gas-phase dissociative ionization e⁻ + TeMe(NHtBu) → TeMe⁺ + NHtBu + 2 e⁻ by B2GP-PLYP-D3(BJ)//ωB97X-D3(BJ) (remark: not checked against measurements) -> thermochemical onset at 0 K 10.33 eV
gas-phase dissociative ionization e⁻ + MoCl(NMe2) → MoCl + NMe2⁺ (rearranged) + 2 e⁻ by CCSD(T)//ωB97X-D3(BJ) (remark: not checked against measurements) -> thermochemical onset at 0 K 8.89 eV
gas-phase DEA channel Co(O₂CH)₂ + e⁻ → Co(O₂CH) + O₂CH⁻ by CCSD(T)//ωB97X-D3(BJ) (remark: not checked against measurements) -> thermochemical onset at 0 K 1.62 eV
gas-phase dissociative ionization e⁻ + Cu(dmae)2 → Cu(dmae) + dmae⁺ (rearranged) + 2 e⁻, dmae: 2-dimethylaminoethoxo by PBE0-D3(BJ)//ωB97X-D3(BJ) (remark: not checked against measurements) -> thermochemical onset at 0 K 8.48 eV
the gas-phase ion-pair formation e⁻ + Ni(OH)(dmap) → Ni(OH)⁻ + dmap⁺ (rearranged) + e⁻, dmap: 1-dimethylamino-2-propoxo by ωB97M-V//ωB97X-D3(BJ) (remark: not checked against measurements; a ground state's spin is unsure) -> thermochemical onset at 0 K 7.76 eV
the gas-phase dissociative ionization e⁻ + GaMe2(NEtMe) → GaMe2⁺ + NEtMe + 2 e⁻ by CCSD(T)//ωB97X-D3(BJ) (remark: not checked against measurements) -> thermochemical onset at 0 K 9.51 eV
gas-phase DEA channel Cr(CO)₄(OH₂) + e⁻ → Cr(CO)₄⁻ + H₂O by B2GP-PLYP-D3(BJ)//ωB97X-D3(BJ) (remark: not checked against measurements; spin-contaminated) -> thermochemical onset at 0 K -0.51 eV
electron-induced loss of a singly charged fluorine cation from gas-phase ReO₂F₃ leaving neutral ReO₂F₂ and 2 free electrons by CCSD(T)//ωB97X-D3(BJ) (remark: not checked against measurements; some of this molecule's thresholds have a large triples correction) -> thermochemical onset at 0 K 21.46 eV
dissociative electron capture by gaseous HfCl₃(NSi₂H₆) to give HfCl₂(NSi₂H₆) + Cl⁻ by CCSD(T)//ωB97X-D3(BJ) (remark: not checked against measurements) -> thermochemical onset at 0 K 1.74 eV
gas-phase ion-pair formation e⁻ + GeCl2(OiPr) → GeCl(OiPr)⁺ + Cl⁻ + e⁻ by CCSD(T)//ωB97X-D3(BJ) (remark: not checked against measurements) -> thermochemical onset at 0 K 7.74 eV
gas-phase dissociative electron attachment e⁻ + Ti(MeCp)H3 → Ti(MeCp)H2 + H⁻ by PBE0-D3(BJ)//ωB97X-D3(BJ) (remark: not checked against measurements) -> thermochemical onset at 0 K 1.70 eV
the gas-phase dissociative ionization e⁻ + Co(CO)(NO)(PMe3) → Co(CO)(NO) + PMe3⁺ + 2 e⁻ by ωB97M-V//ωB97X-D3(BJ) (remark: not checked against measurements; spin-contaminated) -> thermochemical onset at 0 K 9.32 eV
gas-phase electron-impact dissociative ionization e + MgH(NiPr₂) → MgH⁺ + NiPr₂ + 2e by r2SCAN-D4//ωB97X-D3(BJ) (remark: not checked against measurements) -> thermochemical onset at 0 K 9.92 eV
gas-phase dissociative ionization e⁻ + SbCl2(NEtMe) → SbCl(NEtMe) + Cl⁺ + 2 e⁻ by B2GP-PLYP-D3(BJ)//ωB97X-D3(BJ) (remark: not checked against measurements) -> thermochemical onset at 0 K 16.36 eV
gas-phase dissociative electron attachment e⁻ + SbH(tBu)2 → Sb(tBu)2⁻ + H by B2GP-PLYP-D3(BJ)//ωB97X-D3(BJ) (remark: not checked against measurements) -> thermochemical onset at 0 K 1.66 eV
gas-phase ion-pair formation e⁻ + MnCp(CO)2(OH2) → Mn(CO)2(OH2)⁺ + Cp⁻ + e⁻ by ωB97M-V//ωB97X-D3(BJ) (remark: not checked against measurements) -> thermochemical onset at 0 K 7.41 eV
the gas-phase ion-pair formation e⁻ + VPhCl3 → VPhCl2⁺ (rearranged) + Cl⁻ + e⁻ by B2GP-PLYP-D3(BJ)//ωB97X-D3(BJ) (remark: not checked against measurements) -> thermochemical onset at 0 K 7.77 eV
gas-phase ion-pair formation e⁻ + Pd(OH)(Me-amd) → Pd(Me-amd)⁺ + OH⁻ + e⁻, Me-amd: N,N'-dimethylacetamidinato by B2GP-PLYP-D3(BJ)//ωB97X-D3(BJ) (remark: not checked against measurements) -> thermochemical onset at 0 K 7.69 eV
gas-phase dissociative electron attachment e⁻ + WCl5(NEt2) → WCl5 + NEt2⁻ by ωB97M-V//ωB97X-D3(BJ) (remark: not checked against measurements) -> thermochemical onset at 0 K 1.25 eV
gas-phase ion-pair formation e⁻ + Nb(NtBu)(OH) → Nb(OH)⁻ + NtBu⁺ (rearranged) + e⁻ by CCSD(T)//ωB97X-D3(BJ) (remark: not checked against measurements; a ground state's spin is unsure) -> thermochemical onset at 0 K 10.92 eV
the gas-phase dissociative ionization e⁻ + LaCl2(OEt) → LaCl2 + OEt⁺ (rearranged) + 2 e⁻ by PBE0-D3(BJ)//ωB97X-D3(BJ) (remark: not checked against measurements) -> thermochemical onset at 0 K 11.16 eV
gas-phase ion-pair formation e⁻ + ZnH(NMe2) → ZnH⁻ + NMe2⁺ (rearranged) + e⁻ by r2SCAN-D4//ωB97X-D3(BJ) (remark: not checked against measurements) -> thermochemical onset at 0 K 8.00 eV
the gas-phase ion-pair formation e⁻ + SnCl4(NH3) → SnCl3(NH3)⁺ + Cl⁻ + e⁻ by CCSD(T)//ωB97X-D3(BJ) (remark: not checked against measurements) -> thermochemical onset at 0 K 6.87 eV
gas-phase dissociative electron attachment e⁻ + Y(NHMe)3 → Y(NHMe)2⁻ + NHMe by ωB97M-V//ωB97X-D3(BJ) (remark: not checked against measurements) -> thermochemical onset at 0 K 3.08 eV
the gas-phase dissociative ionization e⁻ + MnCp(CO)2(PH3) → Mn(CO)2(PH3) + Cp⁺ + 2 e⁻ by B2GP-PLYP-D3(BJ)//ωB97X-D3(BJ) (remark: not checked against measurements; the double hybrid and the other functionals disagree; spin-contaminated) -> thermochemical onset at 0 K 14.76 eV
gas-phase dissociative electron attachment e⁻ + ZrH(iPr)3 → ZrH(iPr)2⁻ (rearranged) + iPr by PBE0-D3(BJ)//ωB97X-D3(BJ) (remark: not checked against measurements; a ground state's spin is unsure) -> thermochemical onset at 0 K 2.40 eV
the gas-phase ion-pair formation e⁻ + LaCl3(NMe3) → LaCl3⁻ + NMe3⁺ + e⁻ by ωB97M-V//ωB97X-D3(BJ) (remark: not checked against measurements) -> thermochemical onset at 0 K 7.87 eV
dissociative electron attachment to gas-phase Si(NiPr₂) giving NiPr₂⁻ and Si by CCSD(T)//ωB97X-D3(BJ) (remark: not checked against measurements) -> thermochemical onset at 0 K 3.06 eV
gas-phase dissociative ionization e⁻ + PMe2(OSiMe3) → PMe2 + OSiMe3⁺ (rearranged) + 2 e⁻ by CCSD(T)//ωB97X-D3(BJ) (remark: not checked against measurements) -> thermochemical onset at 0 K 10.37 eV
gas-phase ion-pair formation e⁻ + LaH(OEt)2 → LaH(OEt)⁺ + OEt⁻ + e⁻ by r2SCAN-D4//ωB97X-D3(BJ) (remark: not checked against measurements) -> thermochemical onset at 0 K 8.13 eV
gas-phase electron-impact dissociative ionization e + Mn(NH₂)(CO)₃ → Mn(NH₂)(CO)₂⁺ + CO + 2e by B2GP-PLYP-D3(BJ)//ωB97X-D3(BJ) (remark: not checked against measurements) -> thermochemical onset at 0 K 8.44 eV
the gas-phase dissociative electron attachment e⁻ + NbPhF4 → NbPhF3 + F⁻ by PBE0-D3(BJ)//ωB97X-D3(BJ) (remark: not checked against measurements) -> thermochemical onset at 0 K 2.02 eV